Calculated properties

evGW@r²SCAN gives Ca₂ZrSnO₆ (space group No. 25) a calculated band gap of 5.8 eV.
MACE-MPA-0 (machine-learned potential) predicts that 4H-silver (-2% uniaxial deformation along [0001]) has an energy relative to the unstrained cell of 2.546 meV/atom and a uniaxial stress, positive in tension of -2.267 GPa.
DFT-HSE06 predicts that TiCr2TaC2 (space group P63/mmc) (remark: doubtful: the cells may be in different spin or electronic states, so their differences needn't come from the stated change) has a volume of 11 Å³/atom.
DFT-HSE06 gives SrSn₂Se₃ (space group No. 71) a volume of 29 Å³/atom.
DFT-HSE06 predicts that ordered CsSbTe₀.₅Se₁.₅ (space group No. 1) has a volume of 44 Å³/atom.
DFT-HSE06 predicts that HfSn₂SiO₈ (space group No. 59) (remark: doubtful: a label or description may not fit the structure that was computed) has an energy relative to the Immm order of -18.62 meV/atom.
r²SCAN-L gives Re2GaC (space group P-6m2) a calculated band gap of 0.0 eV.
PBEsol+D3(BJ) predicts that rubidium calcium hydride (space group No. 221) ((001) plane strained biaxially by +1.6%) (remark: doubtful) has a hole mass (harmonic mean over directions) of 1.196 m_e.
r²SCAN+rVV10 gives GeSb₂S₄ (space group No. 119) an energy of formation of -0.2 eV/atom.
DFT-PBEsol predicts that CaMgTi4O10 (space group Amm2) (-1% uniaxial strain along [001]) has a calculated band gap of 2.7 eV.
vdW-DF2 predicts that Mg2SnSiN4 (space group I-42m) has an onset of strong absorption (10 per μm) of 3.482 eV, a reflectance at 589 nm of 18.58 %, a refractive index at 589 nm of 2.514, an extinction coefficient at 589 nm of 0.048, a refractive index at 193 nm of 2.347 and an extinction coefficient at 193 nm of 0.970.
rev-vdW-DF2 predicts that sulfur (space group No. 154) (under an applied pressure of 1.5 GPa) has a mean electron mass of 0.50 m_e.